Computed values

| Compound | Theory | Remark | ΔrG at 300 °C, pi = 1 bar for every gas [eV] | ΔrG at 400 °C, pi = 1 bar for every gas [eV] |
|---|---|---|---|---|
| reaction 1/2 [RhCl(CO)2]2(g) + 1/3 H2(g) → Rh(s) + 2 CO(g) + 2/3 HCl(g) + 1/3 Cl(g) | optB88-vdW//rev-vdW-DF2 | this method missed its lab check, putting depositions too far uphill | 0.59 | 0.30 |